Simulation summary

Cu2O(100) with 5.6 bridging OH per 100 Å² (model for the native oxide on copper), reaction O-H* + Zr(NMe2)4 → O-Zr(NMe2)3* + HNMe2 (Zr(NMe2)4 = tetrakis(dimethylamido)zirconium), 1.43 nm² periodic slab model by r²SCAN+rVV10 → length of the new Zr-O bond in the product 1.97 Å